DFT results

Crystal & Case & Functional & Remark & Result \\
\hline
clean molybdenum (110) surface & reaction Mo(CO)6 → Mo(CO)5* + CO* at a full inhibitor layer of butanoic acid (bound by nPrCOOH → C4H7O* + O* + ½ H2; 3.9 per nm²), less one molecule per cell,, 1.54 nm² cell, gas at 10 Pa & transition-state theory on rev-vdW-DF2//r2SCAN+rVV10 & not checked against measurements; a higher saddle may lie on the way; from a constrained structure, not a true saddle; the product can fall back, so it assumes a further step that takes 1 s; with estimated vibrations & log10 of the net rate per site in s⁻¹, ignoring competing reactions (150 °C) -2.3; log10 of the net rate per site in s⁻¹, ignoring competing reactions (250 °C) -4.8; log10 of the net rate per site in s⁻¹, ignoring competing reactions (350 °C) -6.4 \\
a-Si$_3$N$_4$ with an areal density of 4.3 per nm² for NH$_2$ and 4.3 per nm² for NH & reaction CF3COOH → O2CCF3* + H* (opening one of the surface's Si-N bonds), 1.16 nm² cell, gas at 10 Pa & transition-state theory on ωB97M-V//r2SCAN+rVV10 & r2SCAN+rVV10 missed its lab check on sticking probabilities; its edge-sharing tetrahedra may be unusually reactive; one patch of a glass that a learned potential made; the product can fall back, so it assumes a further step that takes 1 s; the slab has a lower form; with estimated vibrations & log10 of the net rate per site in s⁻¹, ignoring competing reactions (150 °C) 3.3; log10 of the net rate per site in s⁻¹, ignoring competing reactions (250 °C) 0.1; log10 of the net rate per site in s⁻¹, ignoring competing reactions (350 °C) -2.1; log10 of the net rate per site in s⁻¹, ignoring competing reactions (450 °C) -3.7 \\
clean copper (111) surface & reaction OctSH → SH* + C8H17* (OctSH = 1-octanethiol), 1.48 nm² cell, gas at 10 Pa & transition-state theory on rev-vdW-DF2//r2SCAN+rVV10 & this method missed its lab check on sticking probabilities; the product can fall back, so it assumes a further step that takes 1 s; with estimated vibrations & log10 of the net rate per site in s⁻¹, ignoring competing reactions (150 °C) -2.8; log10 of the net rate per site in s⁻¹, ignoring competing reactions (250 °C) -5.0; log10 of the net rate per site in s⁻¹, ignoring competing reactions (350 °C) -6.7; log10 of the net rate per site in s⁻¹, ignoring competing reactions (450 °C) -7.9 \\
clean ruthenium (0001) surface & reaction Si(nPr)Cl3 → SiC3H7Cl* + Cl* + Cl* (in which further bonds part too; Si(nPr)Cl3 = trichloro(propyl)silane), 1.01 nm² cell, gas at 10 Pa & transition-state theory on r2SCAN+rVV10 & this method missed its lab check on sticking probabilities; other bonds change too & log10 of the net rate per site in s⁻¹, ignoring competing reactions (150 °C) 4.3; log10 of the net rate per site in s⁻¹, ignoring competing reactions (250 °C) 4.2; log10 of the net rate per site in s⁻¹, ignoring competing reactions (350 °C) 4.0; log10 of the net rate per site in s⁻¹, ignoring competing reactions (450 °C) 3.6 \\
TiN(111) capped by 1 ML O in the next-layer N positions, with one in three O bearing H & reaction O-H* + Mo(NMe2)4 → O-Mo(NMe2)3* + HNMe2 (Mo(NMe2)4 = tetrakis(dimethylamido)molybdenum), 0.93 nm² cell, gas at 10 Pa & transition-state theory on rev-vdW-DF2//r2SCAN+rVV10 & this method missed its lab check on sticking probabilities; a lower, reacted state exists; from a constrained structure, not a true saddle; with estimated vibrations & log10 of the net rate per site in s⁻¹, ignoring competing reactions (150 °C) 4.1; log10 of the net rate per site in s⁻¹, ignoring competing reactions (250 °C) 2.9; log10 of the net rate per site in s⁻¹, ignoring competing reactions (350 °C) 1.8; log10 of the net rate per site in s⁻¹, ignoring competing reactions (450 °C) 1.0 \\
native oxide of Co metal (wurtzite CoO(0001) model, 5.7 bridging OH groups per nm²) & reaction Ru(EtCp)2 → C14H17Ru* + H* (by C-H scission, and then H2O leaves to the gas; Ru(EtCp)2 = bis(ethylcyclopentadienyl)ruthenium) at a full inhibitor layer of acetic acid (bound by AcOH + OH* → C2H3O2* + H2O; 5.7 per nm²), less one molecule per cell,, 1.40 nm² cell, gas at 10 Pa & transition-state theory on r2SCAN+rVV10 & not checked against measurements; with estimated vibrations & log10 of the net rate per site in s⁻¹, ignoring competing reactions (150 °C) -19.7; log10 of the net rate per site in s⁻¹, ignoring competing reactions (250 °C) -15.4; log10 of the net rate per site in s⁻¹, ignoring competing reactions (350 °C) -12.5 \\
amorphous SiO2 with 4.1 OH per nm² & reaction O-[C8H11O2Si]* + Hf(NMe2)4 → O-Hf(NMe2)3* + [C8H11O2Si]NMe2 (Hf(NMe2)4 = tetrakis(dimethylamido)hafnium) at a full inhibitor layer of trimethoxy(phenyl)silane (bound by SiPh(OMe)3 + H* → SiC8H11O2* + CH4O; 2.1 per nm²), less one molecule per cell,, 1.45 nm² cell, gas at 10 Pa & transition-state theory on r2SCAN+rVV10 & not checked against measurements; from a constrained structure, not a true saddle; one patch of a glass that a learned potential made; the reference layer relaxed to a lower form; the slab has a lower form; with estimated vibrations & log10 of the net rate per site in s⁻¹, ignoring competing reactions (150 °C) -5.8; log10 of the net rate per site in s⁻¹, ignoring competing reactions (250 °C) -5.6; log10 of the net rate per site in s⁻¹, ignoring competing reactions (350 °C) -5.4 \\
amorphous MoO$_3$ slab with a surface OH density of 4.1 per nm², modeling the native oxide on molybdenum & reaction RuO4 → RuO4 (which only trades O with the surface, and is left with no bond to it), 1.46 nm² cell, gas at 10 Pa & transition-state theory on r2SCAN+rVV10 & this method missed its lab check on sticking probabilities; a product has no bond to the surface, and might desorb; an upper limit; from a constrained structure, not a true saddle; one patch of a glass that a learned potential made; the product can fall back, so it assumes a further step that takes 1 s; with estimated vibrations & log10 of the net rate per site in s⁻¹, ignoring competing reactions (150 °C) -6.3; log10 of the net rate per site in s⁻¹, ignoring competing reactions (250 °C) -6.8; log10 of the net rate per site in s⁻¹, ignoring competing reactions (350 °C) -7.6; log10 of the net rate per site in s⁻¹, ignoring competing reactions (450 °C) -8.1 \\
amorphous HfO2 with 6.7 OH per nm² & reaction EtI → I* + C2H5* (EtI = iodoethane), 1.19 nm² cell, gas at 10 Pa & transition-state theory on ωB97M-V//r2SCAN+rVV10 & r2SCAN+rVV10 missed its lab check on sticking probabilities; one patch of a glass that a learned potential made; the product can fall back, so it assumes a further step that takes 1 s; with estimated vibrations & log10 of the net rate per site in s⁻¹, ignoring competing reactions (150 °C) -5.1; log10 of the net rate per site in s⁻¹, ignoring competing reactions (250 °C) -4.0; log10 of the net rate per site in s⁻¹, ignoring competing reactions (350 °C) -3.2; log10 of the net rate per site in s⁻¹, ignoring competing reactions (450 °C) -3.0 \\
clean tungsten (110) surface & reaction Zr(NMe2)4 → Zr(NMe2)3* + NMe2* (Zr(NMe2)4 = tetrakis(dimethylamido)zirconium) at a full inhibitor layer of acetylacetone (enol) (bound by Hacac → C5H7O2* + ½ H2; 2.7 per nm²), 1.48 nm² cell, gas at 10 Pa & transition-state theory on rev-vdW-DF2//r2SCAN+rVV10 & not checked against measurements; from a constrained structure, not a true saddle; the inhibitors move aside, over an unknown barrier; the product can fall back, so it assumes a further step that takes 1 s; with estimated vibrations & log10 of the net rate per site in s⁻¹, ignoring competing reactions (150 °C) -37.5; log10 of the net rate per site in s⁻¹, ignoring competing reactions (250 °C) -34.3; log10 of the net rate per site in s⁻¹, ignoring competing reactions (350 °C) -32.1 \\
a-Al$_2$O$_3$ slab with 7.2 surface OH per nm² & reaction O-H* + HfCl4 → O-HfCl3* + HCl at a full inhibitor layer of (dimethylamino)trimethylsilane (bound by SiMe3(NMe2) + H* → SiC3H9* + C2H7N; 2.7 per nm²), 1.11 nm² cell, gas at 10 Pa & transition-state theory on rev-vdW-DF2//r2SCAN+rVV10 & not checked against measurements; one patch of a glass that a learned potential made; the slab has a lower form; with estimated vibrations & log10 of the net rate per site in s⁻¹, ignoring competing reactions (150 °C) -3.3; log10 of the net rate per site in s⁻¹, ignoring competing reactions (250 °C) -3.0; log10 of the net rate per site in s⁻¹, ignoring competing reactions (350 °C) -2.8 \\